DFT results

Compound & Symmetry & Functional & Bulk modulus [GPa] \\
\hline
Hg$_3$STe$_2$ & Cmc2$_1$, No. 36 & PET-OMAD-S (machine-learned potential) & 46 \\
AuCu2PS4 & I-42m & GGA-PBEsol & 91 \\